We ran HSE06 on r2SCAN geometries on a Zn atom (neighbours O at 1.90, 1.95, 2.03 and 2.30 Å; H at 1.76 Å; nearest metal Ga at 2.90 Å; 1.76 Å from the defect) at interstitial H (charge 0; as H on metal; nearest metals Zn at 1.8 Å, In at 2.7 Å, In at 3.0 Å, Zn at 3.4 Å and Zn at 3.5 Å) in low-density amorphous InGaZnO$_{4}$ (5.24 g/cm³) (remark: a learned potential made the glass; this form is never the stable one in HSE06) and found that its spin-up minus spin-down s-electron count in the atomic PAW sphere is -0.003 electrons, its p spin population ρ$_{p}$ inside the atom's PAW sphere is 0.034 electrons and its d component of the site-projected spin magnetisation (PAW sphere) is 0.059 electrons.